Computed values

formula & case & functional & remark & result \\
\hline
pristine (110) facet of W & ordered monolayer of the carboxylic acid C7H5F9O2 (R-COOH → RCOO* + ½ H2, R = 1H,1H,2H,2H-perfluorohexyl), 3.54 molecules per nm², 1 per cell & BEEF-vdW on rev-vdW-DF2 geometries & not checked against measurements; a carboxylate has bent over, and binds through its carbon too & ΔE$_{rxn}$ per molecule (vs uncoated surface + gas, negative if favourable) -2.10 eV \\
bare tetragonal SrTiO3(001), SrO-ended & ordered monolayer of the amine C8H19N (R-NH2 → RNH2*, R = octyl), 3.3 molecules per nm², 1 per cell & BEEF-vdW on rev-vdW-DF2 geometries & not checked against measurements & ΔE$_{rxn}$ per molecule (vs uncoated surface + gas, negative if favourable) -0.99 eV \\
pristine (10$\bar{1}$0) face of AlN & ordered monolayer of the thiol C10H5F17S (R-SH → RS* + H*, R = 1H,1H,2H,2H-perfluorodecyl, H* on a surface anion), 3.24 molecules per nm², 1 per cell & optB88-vdW on rev-vdW-DF2 geometries & not checked against measurements & ΔE$_{rxn}$ per molecule (vs uncoated surface + gas, negative if favourable) -4.30 eV \\
pristine (111) facet of Ir & ordered monolayer of the phosphonic acid C11H23O3P (R-PO(OH)2 → RPO3H* + ½ H2, R = undec-10-enyl), 4.49 molecules per nm², 2 per cell & optB88-vdW on rev-vdW-DF2 geometries & not checked against measurements; a thicker slab probably binds a little more strongly & ΔE$_{rxn}$ per molecule (vs uncoated surface + gas, negative if favourable) -2.50 eV \\
bare Ag(111) & ordered monolayer of the carboxylic acid C7H5F9O2 (R-COOH → RCOO* + ½ H2, R = 1H,1H,2H,2H-perfluorohexyl), 2.32 molecules per nm², 1 per cell & BEEF-vdW on rev-vdW-DF2 geometries & not checked against measurements & ΔE$_{rxn}$ per molecule (vs uncoated surface + gas, negative if favourable) -0.46 eV; surface work function prior to functionalisation 4.65 eV \\
clean rutile SnO$_2$(110) slab & ordered monolayer of the phosphonic acid C12H27O3P (R-PO(OH)2 → RPO3H* + H*, R = dodecyl, H* on a surface anion), 3.11 molecules per nm², 2 per cell & r2SCAN+rVV10 on rev-vdW-DF2 geometries & not checked against measurements; sensitive to the slab's thickness; a proton has passed between the heads, so the equation gives their average form & ΔE$_{rxn}$ per molecule (vs uncoated surface + gas, negative if favourable) -4.62 eV \\
pristine (111) facet of Ni & ordered monolayer of the carboxylic acid C11H5F17O2 (R-COOH → RCOO* + ½ H2, R = 1H,1H,2H,2H-perfluorodecyl), 3.21 molecules per nm², 1 per cell & optB88-vdW on rev-vdW-DF2 geometries & not checked against measurements & ΔE$_{rxn}$ per molecule (vs uncoated surface + gas, negative if favourable) -2.08 eV \\
bare Co(0001) & ordered monolayer of the thiol C18H38S (R-SH → RS* + ½ H2, R = octadecyl), 4.76 molecules per nm², 1 per cell & BEEF-vdW on rev-vdW-DF2 geometries & not checked against measurements & ΔE$_{rxn}$ per molecule (vs uncoated surface + gas, negative if favourable) -2.15 eV; surface work function prior to functionalisation 5.13 eV \\
bare rutile GeO2(110) & ordered monolayer of the amine C6H7N (R-NH2 → RNH2*, R = phenyl), 2.8 molecules per nm², 1 per cell & r2SCAN+rVV10 on rev-vdW-DF2 geometries & not checked against measurements; sensitive to the slab's thickness & ΔE$_{rxn}$ per molecule (vs uncoated surface + gas, negative if favourable) -2.14 eV \\
clean rutile TiO$_2$(110) slab & ordered monolayer of the carboxylic acid C9H18O2 (R-COOH → RCOO* + H*, R = octyl, H* on a surface anion), 2.61 molecules per nm², 1 per cell & r2SCAN+rVV10 on rev-vdW-DF2 geometries & not checked against measurements; sensitive to the slab's thickness & ΔE$_{rxn}$ per molecule (vs uncoated surface + gas, negative if favourable) -2.44 eV \\
pristine (10$\bar{1}$0) face of GaN & ordered monolayer of the thiol C6H6S (R-SH → RS* + H*, R = phenyl, H* on a surface anion), 2.43 molecules per nm², 2 per cell & optB88-vdW on rev-vdW-DF2 geometries & not checked against measurements & ΔE$_{rxn}$ per molecule (vs uncoated surface + gas, negative if favourable) -3.40 eV \\
pristine (111) facet of Rh & ordered monolayer of the thiol C2H6S (R-SH → RS* + ½ H2, R = ethyl), 4.02 molecules per nm², 1 per cell & BEEF-vdW on rev-vdW-DF2 geometries & not checked against measurements & ΔE$_{rxn}$ per molecule (vs uncoated surface + gas, negative if favourable) -1.59 eV; surface work function prior to functionalisation 5.35 eV \\
bare Cu(110) & ordered monolayer of the amine C8H19N (R-NH2 → RNH2*, R = octyl), 4.46 molecules per nm², 2 per cell & r2SCAN+rVV10 on rev-vdW-DF2 geometries & not checked against measurements; a thicker slab binds a little more weakly & ΔE$_{rxn}$ per molecule (vs uncoated surface + gas, negative if favourable) -1.52 eV \\
Si(110), with one H on each top Si atom & ordered monolayer of the alkene C8H8 (Si-H* + R-CH=CH2 → Si-CH2CH2R*, R = phenyl), 3.19 molecules per nm², 2 per cell & optB88-vdW on rev-vdW-DF2 geometries & not checked against measurements & ΔE$_{rxn}$ per molecule (vs uncoated surface + gas, negative if favourable) -1.68 eV \\
bare β-Mo$_2$N-type tetragonal W$_2$N(001) & ordered monolayer of the thiol C4H10S (R-SH → RS* + ½ H2, R = butyl), 5.46 molecules per nm², 1 per cell & rev-vdW-DF2 & not checked against measurements; the uncoated surface has a lower, rebuilt form & ΔE$_{rxn}$ per molecule (vs uncoated surface + gas, negative if favourable) -2.52 eV; monolayer formation energy per unit area from the uncoated surface and the gas (negative if favourable) -13.8 eV/nm² \\
unmodified ZrO$_2$(001) in the monoclinic phase & ordered monolayer of the thiol C4H10S (R-SH → RS* + H*, R = butyl, H* on a surface anion), 2.48 molecules per nm², 2 per cell & BEEF-vdW on rev-vdW-DF2 geometries & not checked against measurements; the surface may rebuild to a lower form & ΔE$_{rxn}$ per molecule (vs uncoated surface + gas, negative if favourable) -1.28 eV \\
bare WC(0001), ending in W & ordered monolayer of the carboxylic acid C5H10O2 (R-COOH → RCOO* + ½ H2, R = butyl), 5.47 molecules per nm², 2 per cell & rev-vdW-DF2 & not checked against measurements; a carboxylate has bent over, and binds through its carbon too & ΔE$_{rxn}$ per molecule (vs uncoated surface + gas, negative if favourable) -2.40 eV; monolayer formation energy per unit area from the uncoated surface and the gas (negative if favourable) -13.1 eV/nm² \\
pristine (111) facet of Al & ordered monolayer of the alcohol C18H38O (R-OH → RO* + ½ H2, R = octadecyl), 3.63 molecules per nm², 1 per cell & BEEF-vdW on rev-vdW-DF2 geometries & not checked against measurements; a thicker slab binds a little more weakly & ΔE$_{rxn}$ per molecule (vs uncoated surface + gas, negative if favourable) -2.28 eV \\
pristine (100) face of ZrN & ordered monolayer of the phosphonic acid C4H11O3P (R-PO(OH)2 → RPO3H* + ½ H2, R = butyl), 3.82 molecules per nm², 2 per cell & r2SCAN+rVV10 on rev-vdW-DF2 geometries & not checked against measurements & ΔE$_{rxn}$ per molecule (vs uncoated surface + gas, negative if favourable) -4.44 eV; surface work function prior to functionalisation 2.29 eV \\
pristine (0001) facet of Re & ordered monolayer of the phosphonic acid C10H6F17O3P (R-PO(OH)2 → RPO3H* + ½ H2, R = 1H,1H,2H,2H-perfluorodecyl), 2.54 molecules per nm², 1 per cell & r2SCAN+rVV10 on rev-vdW-DF2 geometries & not checked against measurements & ΔE$_{rxn}$ per molecule (vs uncoated surface + gas, negative if favourable) -3.10 eV; surface work function prior to functionalisation 5.17 eV \\
pristine (111) facet of Au & ordered monolayer of the sulfonic acid C18H38O3S (R-SO3H → RSO3* + ½ H2, R = octadecyl), 3.92 molecules per nm², 2 per cell & optB88-vdW on rev-vdW-DF2 geometries & not checked against measurements; without the herringbone reconstruction & ΔE$_{rxn}$ per molecule (vs uncoated surface + gas, negative if favourable) -2.23 eV \\
pristine (110) face of NiAl & ordered monolayer of the phosphonic acid C11H23O3P (R-PO(OH)2 → RPO3H* + ½ H2, R = undec-10-enyl), 3.46 molecules per nm², 2 per cell & rev-vdW-DF2 & not checked against measurements & ΔE$_{rxn}$ per molecule (vs uncoated surface + gas, negative if favourable) -3.04 eV; monolayer formation energy per unit area from the uncoated surface and the gas (negative if favourable) -10.5 eV/nm²; surface work function prior to functionalisation 4.92 eV \\
pristine (110) facet of Ta & ordered monolayer of the amine C8H19N (R-NH2 → RNH2*, R = octyl), 4.35 molecules per nm², 1 per cell & BEEF-vdW on rev-vdW-DF2 geometries & not checked against measurements & ΔE$_{rxn}$ per molecule (vs uncoated surface + gas, negative if favourable) -1.30 eV; surface work function prior to functionalisation 5.01 eV \\
bare β-Mo$_2$N(001) & ordered monolayer of the thiol C6H6S (R-SH → RS* + ½ H2, R = phenyl), 3.69 molecules per nm², 2 per cell & optB88-vdW on rev-vdW-DF2 geometries & not checked against measurements; r2SCAN+rVV10's magnetism here may be an artefact; the uncoated surface has a lower, rebuilt form; a ring has leant over, and binds through its carbons & ΔE$_{rxn}$ per molecule (vs uncoated surface + gas, negative if favourable) -2.52 eV \\
pristine (110) face of RuO$_2$ & ordered monolayer of the sulfonic acid C4H10O3S (R-SO3H → RSO3* + H*, R = butyl, H* on a surface anion), 3.4 molecules per nm², 2 per cell & rev-vdW-DF2 & not checked against measurements; r2SCAN+rVV10's magnetism here may be an artefact; without spin, though the layer may be magnetic & ΔE$_{rxn}$ per molecule (vs uncoated surface + gas, negative if favourable) -2.81 eV; monolayer formation energy per unit area from the uncoated surface and the gas (negative if favourable) -9.6 eV/nm² \\
pristine (111) facet of Pt & ordered monolayer of the carboxylic acid C3H6O2 (R-COOH → RCOO* + ½ H2, R = ethyl), 4.28 molecules per nm², 2 per cell & BEEF-vdW on rev-vdW-DF2 geometries & not checked against measurements & ΔE$_{rxn}$ per molecule (vs uncoated surface + gas, negative if favourable) -0.07 eV; surface work function prior to functionalisation 5.92 eV \\
bare β-Ga$_2$O$_3$(010) & ordered monolayer of the amine C12H27N (R-NH2 → RNH2*, R = dodecyl), 4.37 molecules per nm², 3 per cell & BEEF-vdW on rev-vdW-DF2 geometries & not checked against measurements; the uncoated surface has a lower, rebuilt form; includes a rearrangement of the surface & ΔE$_{rxn}$ per molecule (vs uncoated surface + gas, negative if favourable) -2.01 eV \\
pristine (110) face of RuAl & ordered monolayer of the sulfonic acid C6H6O3S (R-SO3H → RSO3* + ½ H2, R = phenyl), 3.19 molecules per nm², 2 per cell & r2SCAN+rVV10 on rev-vdW-DF2 geometries & not checked against measurements; r2SCAN+rVV10's magnetism here may be an artefact; a ring has leant over, and binds through its carbons & ΔE$_{rxn}$ per molecule (vs uncoated surface + gas, negative if favourable) -2.38 eV \\
bare monoclinic WO3(001) & ordered monolayer of the phosphonic acid C11H23O3P (R-PO(OH)2 → RPO3H* + H*, R = undec-10-enyl, H* on a surface anion), 3.69 molecules per nm², 2 per cell & rev-vdW-DF2 & not checked against measurements; protons moved, so the layer isn't quite the equation's product & ΔE$_{rxn}$ per molecule (vs uncoated surface + gas, negative if favourable) -2.69 eV; monolayer formation energy per unit area from the uncoated surface and the gas (negative if favourable) -9.9 eV/nm² \\